DFT results

When Gd-substituted polar orthorhombic Hf0.5Zr0.5O2 with Gd on 6.25% of cation sites and 1.56% of the O sites vacant to compensate it (unstressed, one Hf15Zr15Gd2O63 special quasi-random structure, single-domain, long axis labelled 1, positive 3 along the polarization relative to the fluorite parent phase) is calculated with r2SCAN+rVV10, the frozen-ion piezoelectric constant e33 is 0.60 C/m², the e33, ionic part is -2.12 C/m² and the elastic stiffness coefficient C33, clamped-ion contribution is 427 GPa. We ran ωB97X-D3(BJ) on gaseous SiH(OEt)⁺ (doublet, cation of: ethoxohydridosilicon) and found that its distance from the silicon centre to a ligand hydrogen atom is 1.502 Å, its internuclear separation R(Si–O) is 1.556 Å and its angle subtended at Si by H and O is 112 degrees. We ran RPBE on the Cu(111)/bcc Ta(110) CSL heterointerface containing Mg (Γ = 1/0.78 atoms/nm², 14:10 interface supercell, twisted by 10.2°, Ta lattice strained 3.1% and -2.7%) (remark: the same calculation in r2SCAN missed its lab check; an idealized interface, with no sites tried inside the Ta; the conductor would break within itself first) and found that its free-surface minus interface segregation energy per solute atom (Rice-Wang, negative = embrittling), with the solute on the Ta fracture surface is 0.10 eV. We ran RPBE ΔSCF on r2SCAN+rVV10 geometries on a surface Mo atom (bonded to 10 Mo, and to 2 C and N of the adsorbate; level with the adsorbate-free surface's top heavy atom) beside the adsorbed product of the step aniline → NHPh* + H* (aniline dissociates at a bond to H) on bare (110)-oriented molybdenum surface (0.89 nm⁻² coverage) (remark: its lab check passed, but had no case like this; the product may have lower forms) and found that its binding energy Eb of the molybdenum 3d5/2 level with respect to the Fermi energy after calibration to one experimental line is 227.78 eV and its Mo 3d5/2 binding energy shift relative to the substrate peak is -0.12 eV. When Si in hcp Ru at the symmetric tilt grain boundary with boundary plane (11-24) and rotation axis [1-100] (on a Ru site at a distance of 1.2 Å from the grain boundary plane, 1 solute atom per 0.65 nm² of boundary) is calculated with r²SCAN (remark: this method missed its lab check), the E_seg relative to a substitutional site in bulk Ru (negative if bound) is -1.11 eV. When MoO2Cl2/H:4H-SiC(0001), with each top-layer Si bonded to a single H (molecularly adsorbed at 1.02 per nm²) is calculated with r2SCAN+rVV10, the substrate deformation energy E_def,sub is 0.00 eV, the deformation energy of the adsorbate is 0.00 eV, the adsorbate-slab interaction energy, excluding deformation energies is -0.30 eV, the non-local dispersion part of the adsorption energy is -0.24 eV, the zero-point vibrational energy difference upon adsorption is 0.01 eV and the top harmonic vibrational wavenumber of the adsorbate is 1032 cm⁻¹. We ran r2SCAN ΔSCF on an O atom (of a hydroxyl; neighbours Ga at 2.05 Å (which has 5 O), Ga at 2.20 Å (4 O), In at 2.40 Å (7 O); H at 0.984 Å; 0.98 Å from the defect) at interstitial H (charge -1; as a hydroxyl; nearest metals Ga at 2.5 Å, Ga at 2.6 Å, Ga at 2.6 Å, Ga at 2.6 Å and In at 2.6 Å) in non-crystalline In–Ga–Zn oxide with [In]:[Ga]:[Zn] = 1:2:1 (remark: a learned potential made the glass; metals trap two of the electrons, and in HSE06 such forms are almost never as stable as charge +1; without the cell's charged background, about 0.2 eV higher per unit of positive charge) and found that its oxygen 1s core-level binding energy minus its mean value in the film without defects is 0.23 eV. We ran optB88-vdW//rev-vdW-DF2 on the decomposition of chemisorbed or physisorbed CH3CH(CH3)NCHCHNC(CH3)CH3 to surface-bound CH3CH(CH3)NCHCHNC(CH2)CH3 and H on Al/Co-terminated CoAl(110) (remark: not checked against measurements) and found that its reaction energy relative to isolated adsorbed species, without coadsorbate interactions is -0.60 eV. When a defect pair of Sn incorporated on the Ga sublattice and interstitial O (Sn_Ga–O_i) in IGZO in P2/m (Ga and Zn ordered in rows, charge -1, atom: Zn with 6 O at 1.88 to 2.30 Å, 1.9 Å from the defect) is calculated with r²SCAN, the ground-state partial charge on zinc from Bader analysis is 1.35 e and the change in Zn Bader charge relative to the perfect crystal is 0.02 e. We ran HSE06 on Ti incorporated on the Ga sublattice (Ti_Ga) in wurtzite gallium nitride (lowest-energy configuration for each charge state) (remark: not checked against measurements) and found that its relaxation volume of the defect with charge +1, electron chemical potential at the VBM is 1.8 Å3, its relaxation volume ΔV_rel of the +1 charge state, Fermi energy at the conduction band edge is 7.9 Å3, its strain derivative of the defect formation energy, dE_f/dε, for biaxial tension in the (001) plane, q = +1, EF at the VBM is -76 meV/% and its formation energy strain slope, uniaxial tension ∥ [100], q = +1, EF − E_VBM = 0 is -26 meV/%. We ran r2SCAN+rVV10 on the reaction Si-N + H2S → Si-SH + H-N of one molecule with one Si-N bond in a-SiCN:H with 39 at.% H (modeled as Si36N22C28H54) (at one 1.77 Å bond chosen for its low-energy transition state, attacked Si coordinated by 2 N and 2 C, leaving N by 1 H and 2 Si at 116° and 118° to that bond) (remark: this method missed its lab check on reaction energies; the glass is a bond-switching model; the attacked bond doesn't fully break) and found that its Gibbs free energy of reaction at 25 °C with each gas at 1 bar is 0.28 eV, its Gibbs free energy of reaction at 400 °C with each gas at 1 bar is 0.92 eV and its Gibbs free energy of reaction at 900 °C with each gas at 1 bar is 1.73 eV. When SrNiIn4 in Cmcm (after r2SCAN structural relaxation, unit cell with a < c < b) is calculated with HSE06, the areal ballistic conductance for transport normal to the (001) plane is 0.433 ×10¹⁵ S/m², the areal ballistic conductance for transport normal to the (100) plane is 0.552 ×10¹⁵ S/m², the areal ballistic conductance for transport normal to the (010) plane is 0.364 ×10¹⁵ S/m², the areal ballistic conductance for transport normal to the (110) plane is 0.544 ×10¹⁵ S/m², the areal ballistic conductance for transport normal to the (101) plane is 0.523 ×10¹⁵ S/m² and the areal ballistic conductance for transport normal to the (011) plane is 0.434 ×10¹⁵ S/m². When O_i defect in amorphous In-Ga oxide, cation ratio In:Ga = 3:1 (site whose relaxed q = 0 state is a peroxy group, bonds in Å: first O to Ga 1.95 and In 2.22, second O to Ga 1.93 and In 2.33) is calculated with DD-PBE0 (remark: a learned potential made the glass; not checked against measurements, and a related check on crystals missed; a single hole may be bound too weakly; one site in one model), the defect correlation energy U_eff is -0.82 eV. We ran LAK on r2SCAN geometries on an In atom (bonded to 5 O; to 6 O without the defect; 2.47 Å from the defect) at an O vacancy (charge +2; the missing O was bonded to 3 In and 1 Ga; nearest metals Ga at 2.1 Å, In at 2.5 Å, In at 2.5 Å, In at 2.7 Å and In at 3.3 Å) in non-crystalline In–Ga–Zn oxide with [In]:[Ga]:[Zn] = 3:1:1 (remark: such values missed their lab check, which had only other elements; a learned potential made the glass) and found that its ¹¹⁵In quadrupole coupling C_Q (eQV_zz/h) is -191 MHz. We ran r2SCAN-D4//ωB97X-D3(BJ) on the gas-phase dissociative ionization e⁻ + GeH2Cl → GeH2⁺ (as loosely held pieces) + Cl + 2 e⁻ (remark: not checked against measurements) and found that its reaction threshold energy from thermochemistry at 0 K is 12.17 eV. We ran PBEsol ΔSCF on r2SCAN+rVV10 geometries on a C atom (in C3H8N; bonded to 2 H, N and C) of the adsorbed product of the step Hf(NEtMe)4 → Hf(NEtMe)3* + NEtMe* on bare β-Si3N4(0001) (coverage 0.67 per nm²) (remark: not checked against measurements; the surface is metastable, as it has a lower form; the product may have lower forms) and found that its C 1s CLS relative to C bonded to 2 H, one N and one C in an isolated Hf(NEtMe)4 molecule is 0.01 eV.